Within GGA-PBEsol, La segregated at the Σ9 (114)[1-10] symmetric tilt grain boundary in bcc Mo (0.84 nm² per solute atom) (remark: the same calculation in r2SCAN missed its lab check) is found to have a segregation energy at the most stable site, relative to a substitutional site in bulk Mo (negative = favorable segregation) of -2.87 eV.